Q: What does r²SCAN+rVV10 give for rhenium incorporated on the hafnium sublattice (Re(Hf)) in tetragonal HfO2 (1 out of 16)?
A: The total spin magnetic moment of the cell is 1 μ_B and the maximum site-projected spin moment is 0.585 μ_B.